Relaxed structures from a DFT study of an As vacancy near the interface of Al2O3 on Ga-terminated GaAs(001)

They can include metastable forms and reference structures, such as a clean host or a free molecule. Learned potentials proposed many of the starting structures, and made any amorphous part.

A periodic cell (Al56As47Ga56H2O95, charge -4, net moment 1 μB), relaxed in r2SCAN:
256
Lattice="11.3358 0 0 0 11.3358 0 -0.0466 0.1965 31.2178" pbc="T T T"
O 1.775 4.099 0.226
Ga 8.649 8.701 0.185
Ga 8.167 2.743 0.299
Ga 2.566 8.823 0.267
Ga 0.116 11.253 0.347
Ga 5.794 5.496 0.369
Ga 5.269 0.472 0.526
Ga 2.862 2.912 1.02
As 9.817 4.283 1.4
As 1.264 7.145 1.489
As 7.062 7.264 1.5
As 4.108 10.05 1.719
As 9.881 10.052 1.757
As 1.334 1.331 1.927
As 6.969 1.449 1.899
As 4.372 4.436 1.995
Ga 8.453 5.717 2.97
Ga 11.205 2.938 3.056
Ga 2.704 5.847 3.104
Ga 11.299 8.525 3.093
Ga 5.618 8.607 3.064
Ga 8.438 0.02 3.259
Ga 2.78 11.338 3.333
Ga 5.704 2.962 3.393
As 1.326 4.334 4.477
As 9.857 7.098 4.458
As 4.175 7.225 4.506
As 4.196 1.499 4.636
As 9.831 1.541 4.553
As 7.143 4.421 4.62
As 1.326 9.908 4.608
As 6.999 9.941 4.592
Ga 11.229 0.046 5.984
Ga 2.735 2.934 5.999
Ga 11.265 5.724 5.963
Ga 5.632 5.83 5.99
Ga 8.469 8.489 5.991
Ga 2.806 8.589 6.045
Ga 5.601 0.087 6.073
Ga 8.428 2.888 6.073
As 1.312 1.486 7.381
As 9.873 4.317 7.414
As 4.197 4.36 7.355
As 1.369 7.128 7.381
As 9.803 9.994 7.382
As 7.084 1.414 7.478
As 6.975 7.244 7.464
As 4.228 9.962 7.45
Ga 2.786 0.075 8.785
Ga 5.592 2.868 8.768
Ga 2.827 5.779 8.837
Ga 8.426 5.768 8.788
Ga 11.25 8.571 8.763
Ga 11.21 2.844 8.864
Ga 8.06 10.889 9.132
Ga 5.975 9.057 9.151
As 9.748 1.333 10.143
As 1.365 4.309 10.147
As 4.275 7.28 10.135
As 4.278 1.381 10.212
As 7.012 4.307 10.208
As 9.761 7.255 10.209
As 1.355 9.98 10.222
Ga 8.118 9.053 11.324
Ga 5.997 10.912 11.298
Ga 2.79 2.842 11.518
Ga 11.253 5.775 11.505
Ga 11.24 0.078 11.628
Ga 8.395 2.772 11.593
Ga 5.606 5.824 11.575
Ga 2.82 8.556 11.646
As 4.172 4.301 12.901
As 9.872 4.284 12.883
As 7.043 7.309 12.944
As 6.941 1.329 13.012
As 1.381 1.501 13.026
As 1.325 7.107 13.022
As 9.851 9.922 13.016
As 4.303 10.035 12.991
Ga 8.476 5.776 14.167
Ga 5.525 2.884 14.321
Ga 2.915 0.135 14.381
Ga 11.263 2.954 14.383
Ga 2.747 5.615 14.353
Ga 11.313 8.592 14.448
Ga 8.455 11.318 14.426
Ga 5.578 8.573 14.491
As 7.019 4.398 15.534
As 9.888 1.458 15.793
As 4.092 7.038 15.782
As 9.83 7.037 15.79
As 1.626 9.938 15.772
As 1.336 4.289 15.932
As 4.117 1.646 15.966
As 7.092 9.942 16.05
Ga 8.222 2.845 16.863
Ga 0.246 0.163 16.958
Ga 5.691 5.747 17.038
Ga 5.784 0.356 17.169
Ga 0.132 5.96 17.272
Ga 8.229 8.043 17.308
Ga 2.763 8.324 17.393
Ga 2.375 2.712 17.56
O 6.956 1.763 17.9
O 6.675 7.157 17.943
O 0.969 7.626 17.881
H 5.064 4.734 18.104
O 1.259 1.262 18.203
O 11.125 10.426 18.43
O 8.676 3.672 18.453
O 4.255 8.371 18.634
O 4.752 11.15 18.655
O 9.502 8.008 18.836
Al 11.213 8.711 18.779
O 11.233 5.079 18.914
O 2.792 3.875 19.014
O 2.185 10.038 19.391
Al 7.533 2.438 19.481
Al 5.844 7.646 19.512
Al 1.065 11.355 19.57
Al 10.001 3.879 19.664
Al 3.853 9.721 19.741
Al 5.225 0.71 20.039
Al 4.393 3.993 20.04
O 6.382 3.776 20.109
Al 1.366 4.741 20.066
O 5 6.108 20.241
O 6.926 0.719 20.311
O 9.108 2.317 20.332
O 1.906 6.561 20.281
O 0.31 3.175 20.361
O 7.395 6.935 20.382
Al 8.938 7.706 20.531
O 6.111 9.279 20.469
O 4.37 2.171 20.621
O -0.002 8.577 20.583
Al 7.205 5.237 20.793
O 10.895 11.308 20.788
O 9.036 4.917 20.863
O 1.843 0.943 21.047
Al 3.502 6.673 21.015
O 8.773 9.379 21.105
O 3.807 8.436 21.157
Al 7.355 10.49 21.196
O 4.294 10.974 21.169
O 3.18 4.654 21.278
Al 9.735 1.145 21.368
Al 0.607 7.069 21.398
Al 10.443 9.8 21.562
Al 0.9 2.265 21.702
O 0.324 5.294 21.657
Al 3.424 1.135 21.759
O 9.899 7.146 22.05
O 8.564 0.26 22.236
Al 5.024 9.297 22.178
Al 9.994 5.28 22.378
O 6.76 5.239 22.528
O 10.764 1.865 22.641
O 6.477 10.34 22.842
O 2.123 2.836 22.857
O 3.545 6.555 22.915
Al 2.987 4.523 23.037
O 1.063 7.694 23.013
O 6.023 7.894 23.033
O 6.672 2.145 23.259
O 9.022 3.881 23.323
Al 5.392 6.207 23.322
O 10.763 9.712 23.308
O 3.981 0.89 23.43
Al 7.232 3.829 23.506
O 4.635 4.385 23.642
O 3.725 9.436 23.58
Al 7.649 0.368 23.749
Al 10.651 7.636 23.805
Al 2.663 7.94 23.771
Al 9.84 2.486 24.013
O 10.639 5.843 24.022
Al 7.116 8.898 24.072
O 1.491 0.728 24.28
Al 5.326 1.658 24.263
Al 3.077 10.924 24.436
Al 0.378 10.706 24.454
Al 1.539 2.626 24.619
O 2.031 4.502 24.583
O 8.237 10.216 24.575
O 8.77 7.832 24.673
O 8.758 1.414 24.836
O 11.155 3.116 24.976
O 1.757 9.725 25.002
O 5.302 6.311 25.079
O 6.407 0.526 25.194
O 6.828 4.242 25.162
Al 5.018 4.478 25.422
Al 10.88 4.84 25.403
O 4.683 2.666 25.532
O 2.34 7.223 25.469
Al 9.478 9.401 25.494
O 11.02 8.189 25.555
O 6.102 8.988 25.621
O 10.61 10.795 25.812
O 3.976 11.42 25.921
Al 2.251 5.506 26.042
Al 1.331 8.498 26.214
O 9.393 5.157 26.324
Al 5.856 7.363 26.338
Al 7.799 1.162 26.414
O 2.027 2.335 26.375
Al 5.643 10.56 26.376
Al 8.961 7.123 26.497
Al 3.697 1.745 26.609
O 3.763 4.893 26.649
Al 7.612 4.59 26.731
O 0.624 5.273 26.746
O 7.338 6.533 26.817
O 7.916 2.796 27.03
O 8.874 8.932 27.086
Al 10.542 11.106 27.544
O 4.622 7.265 27.587
O 6.709 11.496 27.589
O 2.077 9.042 27.74
O 9.095 0.719 27.776
Al 0.856 2.32 27.774
O 6.039 4.547 27.786
O 4.806 9.872 27.842
O 0.702 0.574 28.007
O 10.665 3.183 27.985
O 9.94 6.942 27.99
Al 10.39 5.2 28.108
O 4.336 1.679 28.226
Al 4.497 5.57 28.271
Al 9.006 2.655 28.425
Al 3.728 8.557 28.383
O 11.002 9.714 28.497
O 8.599 4.534 28.713
Al 9.641 8.572 28.781
Al 4.778 11.313 28.815
Al 1.406 10.359 28.94
O 2.967 5.465 29.045
O 1.865 2.874 29.1
Al 7.673 11.464 29.227
Al 6.924 4.849 29.301
O 2.987 11.319 29.302
Al 3.121 1.747 29.557
O 0.078 5.354 29.587
O 5.638 6.003 29.745
O 8.418 9.855 29.693
Al 1.703 4.615 29.784
O 8.265 1.851 29.86
O 3.492 8.532 30.053
O 5.995 11.453 30.077
H 10.784 0.934 30.388
O 9.77 7.739 30.462
O 1.156 10.134 30.709
O 6.9 4.211 30.922
O 3.949 1.985 31.057
Ga 10.846 6.27 31.176

A periodic cell (Al56As47Ga56H2O95, charge -4, net moment 1 μB), relaxed in r2SCAN:
256
Lattice="11.3358 0 0 0 11.3358 0 -0.0466 0.1965 31.2178" pbc="T T T"
O 1.751 4.072 0.226
Ga 8.633 8.69 0.176
Ga 8.156 2.731 0.292
Ga 2.56 8.811 0.273
Ga 0.102 11.232 0.35
Ga 5.789 5.473 0.358
Ga 5.256 0.459 0.536
Ga 2.838 2.893 1.03
As 9.804 4.265 1.397
As 1.253 7.127 1.48
As 7.049 7.247 1.49
As 4.088 10.043 1.732
As 9.865 10.032 1.756
As 1.31 1.311 1.934
As 6.963 1.431 1.893
As 4.36 4.418 1.984
Ga 8.434 5.695 2.962
Ga 11.17 2.904 3.07
Ga 2.683 5.822 3.089
Ga 11.28 8.498 3.083
Ga 5.614 8.601 3.053
Ga 2.75 11.322 3.347
Ga 8.429 11.341 3.264
Ga 5.682 2.931 3.378
As 1.305 4.311 4.467
As 9.838 7.078 4.45
As 4.159 7.211 4.475
As 4.178 1.478 4.639
As 9.805 1.511 4.584
As 7.136 4.371 4.602
As 1.274 9.897 4.607
As 6.988 9.928 4.593
Ga 5.596 5.769 5.912
Ga 2.699 2.903 5.991
Ga 11.239 5.693 5.951
Ga 8.51 8.523 5.99
Ga 2.766 8.563 5.993
Ga 11.143 11.301 6.044
Ga 5.637 0.119 6.083
Ga 8.356 2.822 6.109
As 4.168 4.355 7.32
As 6.999 7.141 7.347
As 1.272 1.454 7.375
As 9.857 4.266 7.399
As 1.346 7.122 7.352
As 4.175 9.971 7.375
As 9.651 10.042 7.515
As 7.117 1.324 7.584
Ga 5.606 2.879 8.688
Ga 11.228 8.603 8.694
Ga 2.754 0.062 8.775
Ga 8.428 5.719 8.767
Ga 2.795 5.764 8.79
Ga 5.796 8.757 8.824
Ga 11.147 2.776 8.894
Ga 7.345 10.306 9.933
As 9.631 1.233 10.094
As 1.343 4.296 10.116
As 4.247 7.246 10.129
As 4.16 1.526 10.155
As 7.011 4.295 10.192
As 9.886 7.139 10.152
As 1.331 9.987 10.21
Ga 5.799 0.137 11.38
Ga 8.503 8.759 11.396
Ga 2.739 2.913 11.528
Ga -0.015 5.744 11.507
Ga 5.639 5.823 11.548
Ga 11.228 0.148 11.579
Ga 8.466 2.798 11.553
Ga 2.835 8.615 11.608
As 4.179 4.338 12.894
As 9.902 4.307 12.893
As 7.082 7.314 12.914
As 4.346 10.114 12.923
As 1.377 1.526 13.029
As 1.362 7.144 12.999
As 9.927 9.97 13.047
As 6.985 1.498 13.096
Ga 8.496 5.788 14.168
Ga 2.771 5.663 14.341
Ga 2.932 0.163 14.353
Ga 5.519 2.98 14.383
Ga 11.281 2.982 14.399
Ga 5.653 8.67 14.422
Ga 8.451 11.342 14.417
Ga 0.034 8.622 14.454
As 7.031 4.467 15.58
As 4.161 7.12 15.691
As 9.884 1.488 15.789
As 9.858 7.079 15.761
As 1.667 9.969 15.774
As 1.371 4.327 15.941
As 4.114 1.668 15.97
As 7.115 9.989 16.045
Ga 0.244 0.178 16.936
Ga 8.188 2.845 16.875
Ga 5.71 5.867 17.037
Ga 5.754 0.36 17.185
Ga 0.135 5.997 17.244
Ga 8.303 8.103 17.304
Ga 2.821 8.312 17.337
Ga 2.371 2.71 17.562
O 6.924 1.762 17.908
O 6.705 7.283 17.913
O 1.037 7.624 17.877
H 5.004 4.939 18.109
O 1.258 1.268 18.189
O 11.117 10.451 18.405
O 8.608 3.682 18.463
O 4.707 11.113 18.65
O 4.23 8.363 18.653
O 9.59 8.044 18.798
Al -0.021 8.748 18.777
O 11.176 5.097 18.873
O 2.764 3.813 19.09
O 2.093 10.005 19.429
Al 7.479 2.445 19.498
Al 5.934 7.739 19.517
Al 1.034 11.383 19.563
Al 9.917 3.909 19.673
Al 3.749 9.653 19.788
Al 1.264 4.742 19.996
Al 5.214 0.588 20.066
Al 4.367 3.78 20.088
O 6.289 3.777 20.096
O 6.91 0.698 20.319
O 9.059 2.327 20.34
O 0.26 3.175 20.325
O 5.209 6.256 20.331
O 1.977 6.47 20.308
O 7.494 7.008 20.321
Al 9.038 7.727 20.502
O 6.121 9.312 20.496
O 4.364 2.053 20.638
O 0.021 8.551 20.585
Al 7.031 5.356 20.755
O 10.883 11.319 20.769
O 8.966 4.944 20.853
O 1.823 0.958 21.03
Al 3.607 6.604 21.024
O 8.813 9.397 21.082
O 3.779 8.402 21.192
Al 7.387 10.489 21.221
O 4.234 10.905 21.194
O 3.45 4.661 21.33
Al 9.727 1.159 21.359
Al 0.667 7.051 21.401
O 0.288 5.292 21.602
Al 10.475 9.805 21.558
Al 0.892 2.297 21.677
Al 3.39 1.083 21.789
O 9.913 7.163 22.06
O 8.57 0.267 22.241
Al 5.024 9.284 22.193
Al 9.95 5.296 22.351
O 6.748 5.264 22.528
O 10.765 1.884 22.621
O 2.145 2.853 22.815
O 6.483 10.342 22.851
O 3.581 6.525 22.951
O 1.093 7.678 23.013
Al 3.08 4.51 23.059
O 6.026 7.899 23.06
O 6.677 2.154 23.26
O 9.018 3.89 23.309
O 10.799 9.72 23.296
O 3.994 0.89 23.447
Al 5.417 6.208 23.374
Al 7.225 3.847 23.494
O 3.733 9.428 23.602
O 4.693 4.356 23.726
Al 7.655 0.375 23.755
Al 10.667 7.627 23.794
Al 2.693 7.918 23.769
Al 9.84 2.5 23.999
O 10.652 5.835 23.998
Al 7.125 8.902 24.089
O 1.506 0.737 24.254
Al 5.339 1.677 24.278
Al 0.393 10.716 24.454
Al 3.092 10.918 24.459
Al 1.554 2.632 24.6
O 2.064 4.491 24.568
O 8.255 10.218 24.57
O 8.777 7.832 24.678
O 8.772 1.42 24.83
O 11.168 3.121 24.953
O 1.765 9.747 25.029
O 5.329 6.313 25.127
O 6.42 0.527 25.195
O 6.877 4.258 25.165
Al 10.891 4.842 25.385
Al 5.075 4.472 25.506
O 2.352 7.224 25.467
O 11.034 8.188 25.542
Al 9.493 9.402 25.489
O 4.732 2.656 25.589
O 6.121 8.995 25.644
O 10.62 10.798 25.805
O 3.988 11.419 25.937
Al 2.264 5.502 26.026
Al 1.342 8.497 26.215
O 9.416 5.165 26.318
Al 7.815 1.162 26.411
O 2.038 2.33 26.361
Al 5.883 7.374 26.374
Al 5.658 10.568 26.394
Al 8.982 7.13 26.496
Al 3.706 1.741 26.626
Al 7.652 4.595 26.736
O 3.755 4.891 26.669
O 0.639 5.269 26.727
O 7.366 6.543 26.848
O 7.922 2.794 27.029
O 8.893 8.937 27.084
Al 10.553 11.108 27.538
O 4.628 7.27 27.601
O 6.736 11.493 27.587
O 6.031 4.554 27.746
O 2.079 9.033 27.749
O 9.118 0.733 27.767
Al 0.862 2.321 27.76
O 4.809 9.875 27.854
O 0.712 0.575 28.001
O 10.672 3.187 27.974
O 9.969 6.947 27.982
Al 10.405 5.201 28.094
O 4.329 1.663 28.248
Al 4.482 5.576 28.278
Al 9.017 2.642 28.417
Al 3.729 8.558 28.393
O 11.006 9.718 28.497
O 8.591 4.536 28.687
Al 9.647 8.572 28.779
Al 4.75 11.298 28.846
Al 1.399 10.351 28.948
O 1.867 2.877 29.089
O 2.963 5.475 29.071
Al 7.665 11.46 29.231
Al 6.914 4.835 29.277
O 2.969 11.312 29.323
Al 3.105 1.742 29.569
O 0.074 5.346 29.581
O 5.634 5.985 29.734
O 8.418 9.853 29.686
Al 1.698 4.61 29.79
O 8.265 1.844 29.853
O 3.505 8.542 30.064
O 5.988 11.443 30.084
H 10.781 0.913 30.384
O 9.761 7.731 30.454
O 1.145 10.112 30.714
O 6.888 4.189 30.897
O 3.933 1.972 31.07
Ga 10.83 6.257 31.17

A periodic cell (Al56As47Ga56H2O95, charge -3), relaxed in r2SCAN:
256
Lattice="11.3358 0 0 0 11.3358 0 -0.0466 0.1965 31.2178" pbc="T T T"
O 1.731 4.115 0.238
Ga 8.633 8.72 0.174
Ga 8.143 2.765 0.293
Ga 2.545 8.844 0.257
Ga 0.102 11.28 0.333
Ga 5.77 5.52 0.353
Ga 5.244 0.493 0.514
Ga 2.838 2.93 1.004
As 9.789 4.319 1.4
As 1.229 7.176 1.487
As 7.031 7.296 1.491
As 4.073 10.08 1.718
As 9.855 10.086 1.744
As 1.308 1.36 1.923
As 6.937 1.479 1.893
As 4.341 4.463 1.979
Ga 8.427 5.774 2.949
Ga 11.188 2.981 3.032
Ga 5.579 8.633 3.044
Ga 2.666 5.869 3.077
Ga 11.254 8.558 3.077
Ga 8.415 0.06 3.238
Ga 2.75 0.035 3.326
Ga 5.669 2.984 3.372
As 9.807 1.587 4.53
As 1.294 4.372 4.469
As 9.812 7.154 4.473
As 4.127 7.257 4.485
As 4.173 1.521 4.638
As 7.101 4.475 4.578
As 1.27 9.949 4.59
As 6.971 9.973 4.567
Ga 5.566 5.841 5.948
Ga 11.233 5.771 5.949
Ga 5.592 0.091 6.048
Ga 11.206 0.11 5.967
Ga 2.704 2.965 5.979
Ga 8.433 2.993 6.002
Ga 2.728 8.607 6.002
Ga 8.411 8.555 5.993
As 4.155 4.394 7.335
As 1.295 1.52 7.367
As 7.005 1.588 7.366
As 9.844 4.38 7.412
As 1.305 7.181 7.385
As 6.945 7.215 7.43
As 4.113 10.02 7.389
As 9.79 10.046 7.391
Ga 2.775 0.168 8.836
Ga 5.491 2.909 8.815
Ga 11.244 2.932 8.825
Ga 2.743 5.767 8.8
Ga 8.385 5.77 8.838
Ga 11.239 8.631 8.828
Ga 8.343 0.154 8.856
Ga 5.52 8.68 8.901
As 9.861 1.5 10.223
As 1.371 4.313 10.177
As 7.003 4.287 10.225
As 4.132 7.162 10.223
As 9.796 7.218 10.239
As 1.389 9.993 10.242
Ga 7.061 9.978 10.205
As 4.344 1.335 10.258
Ga 2.833 2.802 11.482
Ga 5.609 5.767 11.61
Ga 11.287 5.755 11.558
Ga 11.288 11.404 11.649
Ga 8.347 2.771 11.707
Ga 8.373 8.669 11.73
Ga 2.861 8.631 11.766
As 4.516 10.121 12.844
As 6.882 1.205 12.926
As 4.18 4.254 12.921
As 9.901 4.265 12.915
As 1.434 1.478 13.034
As 1.354 7.103 13.048
As 7.007 7.172 13.098
As 9.929 9.953 13.121
Ga 5.59 2.807 14.29
Ga 8.507 5.685 14.269
Ga 3.021 11.382 14.316
Ga 11.303 2.92 14.401
Ga 2.774 5.593 14.376
Ga 8.418 11.358 14.44
Ga 0.035 8.565 14.518
Ga 5.531 8.628 14.502
As 7.016 4.331 15.575
As 9.919 1.436 15.802
As 4.107 7.031 15.792
As 9.845 7.024 15.82
As 1.686 9.933 15.778
As 4.139 1.609 15.939
As 1.356 4.275 15.942
As 7.104 9.929 16.059
Ga 8.25 2.805 16.888
Ga 0.289 0.15 16.958
Ga 5.702 5.733 17.049
Ga 5.797 0.343 17.179
Ga 0.151 5.944 17.293
Ga 8.235 8.04 17.325
Ga 2.774 8.307 17.41
Ga 2.405 2.692 17.556
O 6.979 1.734 17.916
O 6.684 7.145 17.949
O 0.979 7.619 17.885
H 5.066 4.731 18.114
O 1.288 1.25 18.205
O 11.145 10.417 18.424
O 8.695 3.655 18.464
O 4.263 8.36 18.64
O 4.761 11.145 18.662
O 9.509 8.005 18.844
Al 11.223 8.705 18.787
O 11.249 5.067 18.926
O 2.812 3.857 19.006
O 2.196 10.026 19.389
Al 7.541 2.425 19.498
Al 5.85 7.634 19.522
Al 1.078 11.345 19.576
Al 10.014 3.868 19.679
Al 3.865 9.715 19.746
Al 5.231 0.705 20.048
Al 4.399 3.986 20.046
O 6.39 3.768 20.112
Al 1.384 4.727 20.085
O 4.995 6.096 20.25
O 6.93 0.713 20.327
O 1.904 6.558 20.284
O 9.113 2.313 20.353
O 0.321 3.164 20.372
O 7.398 6.924 20.387
Al 8.94 7.699 20.539
O 6.112 9.27 20.472
O 4.375 2.164 20.632
O 0.003 8.573 20.589
Al 7.217 5.225 20.8
O 10.897 11.299 20.789
O 9.045 4.911 20.87
Al 3.499 6.674 21.015
O 1.847 0.928 21.056
O 8.774 9.371 21.113
O 3.808 8.433 21.161
Al 7.357 10.481 21.204
O 4.298 10.966 21.175
O 3.158 4.64 21.27
Al 9.738 1.133 21.38
Al 0.607 7.061 21.405
Al 10.444 9.793 21.569
Al 0.901 2.249 21.713
O 0.33 5.286 21.672
Al 3.428 1.126 21.764
O 9.902 7.14 22.056
O 8.567 0.248 22.249
Al 5.021 9.293 22.186
Al 9.999 5.275 22.387
O 6.761 5.232 22.533
O 10.765 1.851 22.655
O 6.474 10.334 22.849
O 2.119 2.829 22.865
O 3.539 6.547 22.912
Al 2.974 4.519 23.033
O 1.06 7.691 23.02
O 6.019 7.888 23.038
O 6.671 2.139 23.264
O 9.022 3.877 23.334
Al 5.388 6.201 23.318
O 10.758 9.707 23.319
O 3.978 0.881 23.436
Al 7.232 3.823 23.511
O 4.626 4.381 23.633
O 3.719 9.431 23.588
Al 7.645 0.366 23.756
Al 10.652 7.636 23.811
Al 2.662 7.933 23.772
Al 9.836 2.479 24.022
O 10.634 5.844 24.034
Al 7.111 8.895 24.076
O 1.487 0.728 24.29
Al 5.321 1.657 24.262
Al 3.07 10.921 24.442
Al 0.371 10.708 24.462
Al 1.532 2.625 24.624
O 2.024 4.5 24.586
O 8.228 10.215 24.587
O 8.762 7.832 24.682
O 8.748 1.416 24.851
O 11.148 3.113 24.988
O 1.75 9.729 25.012
O 5.288 6.306 25.078
O 6.399 0.526 25.205
O 6.812 4.236 25.164
Al 4.999 4.477 25.413
Al 10.869 4.837 25.41
O 4.67 2.667 25.527
O 2.334 7.223 25.473
Al 9.473 9.402 25.497
O 11.013 8.192 25.565
O 6.091 8.985 25.624
O 10.599 10.801 25.819
O 3.967 11.418 25.931
Al 2.241 5.505 26.039
Al 1.327 8.499 26.217
O 9.381 5.156 26.335
Al 5.839 7.361 26.336
Al 7.779 1.171 26.42
O 2.019 2.338 26.384
Al 5.63 10.555 26.374
Al 8.948 7.125 26.497
Al 3.688 1.748 26.607
Al 7.595 4.594 26.726
O 3.752 4.892 26.655
O 0.616 5.272 26.755
O 7.324 6.533 26.819
O 7.905 2.803 27.044
O 8.864 8.938 27.093
Al 10.524 11.111 27.549
O 6.675 0.176 27.606
O 4.604 7.266 27.588
O 2.067 9.046 27.749
O 9.068 0.715 27.797
Al 0.845 2.327 27.775
O 6.034 4.553 27.8
O 4.803 9.87 27.85
O 0.684 0.582 28.015
O 10.655 3.188 27.996
O 9.925 6.946 27.995
Al 10.381 5.206 28.107
O 4.331 1.697 28.224
Al 4.491 5.569 28.269
Al 8.995 2.671 28.436
Al 3.72 8.563 28.391
O 10.989 9.724 28.508
O 8.599 4.542 28.738
Al 9.631 8.576 28.774
Al 4.793 11.332 28.794
Al 1.399 10.373 28.93
O 1.847 2.875 29.113
O 2.984 5.445 29.081
Al 7.667 11.479 29.227
Al 6.924 4.875 29.302
O 2.99 11.323 29.294
Al 3.113 1.751 29.546
O 0.071 5.372 29.588
O 5.645 6.039 29.742
O 8.4 9.865 29.702
Al 1.69 4.616 29.789
O 8.258 1.868 29.877
O 3.478 8.524 30.065
O 5.985 11.47 30.087
H 10.763 0.969 30.389
O 9.754 7.751 30.466
O 1.146 10.164 30.707
O 6.879 4.236 30.928
O 3.925 2.001 31.057
Ga 10.831 6.284 31.163
